Calculated properties

r2SCAN+U run on BaMo2O8V (P-3m1, trigonal) finished: shear modulus G = 23.9 GPa, elastic modulus = 63.6 GPa, Poisson ratio = 0.33, calculated density = 4.16 g/cc, hydrostatic bulk modulus = 60.8 GPa, universal elastic anisotropy index = 0.61